Computed values

compound	symmetry	case	theory	result
IrCo$_2$Ga$_3$	P4/mmm	neutral Ir-site vacancy, 24-atom supercell	DFT-PBEsol	DOS within ~0.4 eV of E$_F$ 0.505 states/eV per atom; near-E$_F$ spin polarization 9.51 %; net spin magnetisation per cell 2.592 μ_B; highest spin moment of any atom 0.400 μ_B
Ta$_3$Ti$_2$C$_5$	C2/m	Nb substitutional on Ta (site 1 of 2), doped with 16.7% niobium	r²SCAN+rVV10	DOS within ~0.4 eV of E$_F$ 0.287 states/eV per atom